Zr2ZnAl intermetallic (space group I4/mmm) by AM05 → lowest zone-center optical phonon frequency (negative if imaginary) 153.0 cm-1
CH5NO2 (space group Pc), at 2 GPa by rVV10 → lowest zone-center optical phonon frequency (negative if imaginary) 54.81 cm-1
rubidium chromium fluoride (RbCrF6) (space group R-3), (0001) biaxial strain, ε_∥ = -3.6%, ε_⊥ = 0 by HSE06 → largest local magnetic moment (spin contribution) 0.899 μ_B, E(ε) − E(0) 4.752 meV atom⁻¹, mean in-plane stress σ_∥ (positive = tensile) -1.169 GPa
sodium lithium telluride (NaLiTe) (space group P4/nmm) by LDA → theoretical bandgap energy 2.27 eV
Ca2GaAl intermetallic (space group Cmcm) by HSE12s → volume per atom 25.3 Å3/atom
Ca2Au (space group Cmce), +1% uniaxial strain along [100] by rev-vdW-DF2 → volume per atom 33.0 Å3/atom
BaLaPt2Zn2 intermetallic (space group P-3m1) by r2SCAN → G_Hill 13.02 GPa, Hill-averaged Young's modulus 36.72 GPa, C11 101.3 GPa, C12 85.30 GPa, C13 48.97 GPa, C33 72.06 GPa
YTa2Ru3 (space group P4/mmm) by optB88-vdW → DOS within ~0.2 eV of E_F 0.729 states/eV per atom
Zr8ZnCdGa2 intermetallic (space group P422) by LDA → volume per atom 19.6 Å3/atom
Mg4SSeTe2 (space group R3m) by PBEsol → directionally averaged hole effective mass (harmonic mean) 0.478 m₀
Al2BAs3 (space group Imm2), +1% biaxial strain in the (100) plane by TM → theoretical lowest direct band-gap energy E_dir 0.998 eV
LiTaPtZn (space group F-43m) by mTASK → directionally averaged hole effective mass (harmonic mean) 0.262 m₀